Computed values

| Crystal | Symmetry | Theory | ΔE_mix vs. I4/mmm YCu₂Ga₂ and I4/mmm YCu₂Al₂ [meV/atom] |
|---|---|---|---|
| GaAlCu₂Y | Fmm2, No. 42 | PET-OMAD-S (machine-learned potential) | -1.333 |